DFT results

1. bare Mo(110), reaction Si(nPr)(OMe)3 → Si(nPr)(OMe)2* + OMe* (Si(nPr)(OMe)3 = trimethoxy(propyl)silane), 1.12 nm² cell: r2SCAN+rVV10 Bader charge of the reacting Mo atom at the transition state 0.23 e, Bader charge of the reacting Si atom at the transition state 2.02 e, Bader charge of the reacting O atom at the transition state -1.21 e